DFT results

| formula | space group | case | theory | ionization energy [eV] |
|---|---|---|---|---|
| AlSi₂C₂N (10-10) | P6₃mc | - | DFT-r2SCAN | 4.91 |
| Sr2MgTeO6 | R-3m | (01-12) surface | DFT-r2SCAN | 4.96 |
| Li₃CdGeP₃ (010) | Cc | - | DFT-r2SCAN | 5.27 |
| SiCF₈ (310) | P-43m | - | r2SCAN+rVV10 | 10.92 |
| wurtzite-derived Mg₂SbN₃ (100) | - | - | DFT-r2SCAN | 5.06 |
| Hg₂SiP₂S (110) | I-4m2 | - | DFT-r2SCAN | 5.31 |
| potassium orthovanadate (K₃VO₄) | Pnma | (011) face | r2SCAN+U | 4.64 |
| silver indium sulfide (AgInS₂) | P-4m2 | (001) face | r2SCAN+rVV10 | 5.47 |
| TlRuI₃ (001) | Pnma | - | r2SCAN+rVV10 | 4.59 |
| Sr₃IrO₆ (111) | P2₁/c | - | DFT-r2SCAN | 4.39 |
| Th₃PoO₈ (0001) | R-3m | - | DFT-r2SCAN | 5.27 |
| KLiHfO₃ (110) | Cmcm | - | DFT-r2SCAN | 5.12 |
| CaB2C16 | C2/m | (001) surface | DFT-r2SCAN | 2.16 |
| CaCdO₂ (10-14) | R-3m | - | DFT-r2SCAN | 4.64 |
| Sn₄WO₁₁ (100) | P-1 | - | DFT-r2SCAN | 8.45 |
| CuBS2 | P-4m2 | (112) surface | DFT-r2SCAN | 5.26 |